[r2SCAN+rVV10 and r2SCAN] Rb3SbS3 in P213 (remark: signs depend on the cell's orientation): piezoelectric strain constant d14 = 4.6 pC/N
[r2SCAN] kesterite Cu2MgSnSe4, calculated at 300 K: a-axis lattice thermal conductivity of a single 100 nm grain = 2.0 W/m·K, κL along b in a single 100 nm grain = 2.0 W/m·K, lattice thermal conductivity along the c axis within a single 100 nm grain = 2.0 W/m·K